Crystal; Symmetry; Case; Functional; Remark; ΔEf [eV per atom]; experiment
HfTi2ZrN4; P2/m; -; LDA; doubtful: it includes the strain energy of another functional's geometry; -2.1; -
monoclinic La2V2O9; C2/m, monoclinic; -; GGA-PBE; -; -2.4; -
tetragonal Ba2PbSnO6; P4/mmm, tetragonal; -; GGA-PBEsol; -; -2.0; -
Ga5P4As; I-4m2; -; PBE+D3; doubtful: it includes the strain energy of another functional's geometry; -0.4; -
orthorhombic CuAlSiSe4; Ama2, orthorhombic; -; PET-OMAD-S (machine-learned potential); -; -0.4; -
rhombohedral KScSTe; R3m, rhombohedral; -; PET-OMat-S (machine-learned potential); -; -1.5; -
Hf2TiS3Se3; P3m1; -; GGA-PBE; doubtful: it includes the strain energy of another functional's geometry; -1.3; -
rhombohedral lithium bismuthate (LiBiO3); R-3c, rhombohedral; -; r²SCAN; -; -1.3; -
c-boron nitride; -; -; rev-vdW-DF2; -; -1.4; formation enthalpy = -266.1 kJ/mol (cubic (c-BN), 298 K)
cubic Ba2RuTaO6; Fm-3m, cubic; -; LDA; -; -2.9; -
rhombohedral CaHf4O8; R-3m, rhombohedral; -; revPBE; doubtful: it includes the strain energy of another functional's geometry; -2.9; -
Pb2HfTiO6; P4mm; started as P4mm; r²SCAN; doubtful: it includes the strain energy of another functional's geometry; -2.7; -
trigonal PdNi; P-3m1, trigonal; -; PET-OMat-S (machine-learned potential); -; 0.1; -
NbW3Si8; Cmmm; -; PET-OMAD-S (machine-learned potential); -; -0.5; -
hexagonal Mo4AlC3; P6_3/mmc, hexagonal; -; GGA-PBEsol; -; -0.1; -
ZnGePAs; P3m1; -; PBE+D3; -; -0.2; -
tetragonal YPbPTe; P4/mmm, tetragonal; -; r²SCAN; doubtful: it includes the strain energy of another functional's geometry; -0.9; -
MnSnN2; P3m1; -; WC; doubtful: it includes the strain energy of another functional's geometry; 0.1; -
tetragonal Rh2Cu; I4/mcm, tetragonal; -; GGA-PBE; doubtful: it includes the strain energy of another functional's geometry; 0.3; -
Cs2AuLuI6; P4/mmm; -; GGA-PBE; -; -1.2; -
MnHg3; P4/mmm; -; vdW-DF2; doubtful: it includes the strain energy of another functional's geometry; 0.4; -
orthorhombic HfTa3O8; Pmmm, orthorhombic; -; GGA-PBEsol; -; -2.8; -
orthorhombic Pd2Ni3; Immm, orthorhombic; FM; GGA-PBE; -; 0.0; -
monoclinic In3Ga2Al3N8; Pm, monoclinic; -; MACE-MPA-0 (machine-learned potential); -; -0.6; -